Simulation summary

## Mg2Co3Ga, slab model of the (10-10) surface, about 8 Å thick (on the ordered crystal's own axes), with Ru for the outermost Co
DFT (PBEsol) results
average nearest-neighbour interatomic distance: 2.470 Å
geometric thickness (center to center of the outermost atoms): 7.232 Å
distance from a substituted site to the nearest host atom in the film: 2.414 Å